First-principles data

HSE12s run on As4Se5 (P21/m), using the As4S5 cell parameters finished: theoretical Eg^dir = 2.153 eV
LDA run on WSe3 (P4/mbm) finished: theoretical Eg^dir = 0.633 eV
N12-SX run on Ca2WSeO8 (P2/c) finished: theoretical Eg^dir = 5.999 eV
HSE06 run on MgSb4O8 (P-1), using the MgBi4O8 cell parameters finished: theoretical Eg^dir = 2.851 eV, median photon energy of the optical transitions = 6.749 eV
HSE06 run on Sc6WO12 (R-3), (0001)-plane biaxial strain: +1.2% finished: theoretical Eg^dir = 4.810 eV, E(ε) − E(0) = 2.942 meV per atom, average in-plane stress (σxx + σyy)/2 (tensile > 0) = 3.670 GPa
r²SCAN+D3(BJ)-ATM+SOC run on LiBSe2 (I-42d) finished: theoretical Eg^dir = 2.326 eV
HSE06 run on YVO4 (I41/amd) finished: theoretical Eg^dir = 4.449 eV [measured: band gap 3.8 eV]
HSE06 run on SrCaFeN2 (C2/m), under uniaxial strain of -2.25% in the [100] direction, other dimensions fixed finished: theoretical Eg^dir = 2.254 eV, highest spin magnetic moment among all atomic sites = 3.206 μB, E(ε) − E(0) = 2.401 meV per atom, σ (uniaxial, tension positive) = -1.800 GPa
HSE06 run on Rb3TaTe4 (I-43m), (001) in-plane biaxial strain of +3.6%, no out-of-plane cell relaxation finished: theoretical Eg^dir = 2.112 eV, harmonic mean of the directional hole effective masses = 0.958 m₀, E(ε) − E(0) = 9.379 meV per atom, average in-plane stress (σxx + σyy)/2 (tensile > 0) = 0.824 GPa
LDA run on Rb3Nb2S11 (C2/c), using the K3Nb2S11 cell parameters finished: theoretical Eg^dir = 1.338 eV
HSE06 run on Cu2AlGaSSe3 (P1) finished: theoretical Eg^dir = 1.988 eV, harmonic mean of the directional hole effective masses = 0.428 m₀
HSE06 run on BaCaMg4Sb4 (Cmmm) finished: theoretical Eg^dir = 0.836 eV
PBEsol0 run on InAl3P2As2 (R3m) finished: theoretical Eg^dir = 3.268 eV
MGGAC run on SbInF6 (R-3), (0001)-plane biaxial strain: -2.25% finished: theoretical Eg^dir = 4.051 eV
revM11 run on C7H9NO2S (P1), (100)-plane biaxial strain: +0.75% finished: theoretical Eg^dir = 10.60 eV
HSE06 run on LuVN2 (P63/mmc), using the LuNbN2 cell parameters finished: theoretical Eg^dir = 0.748 eV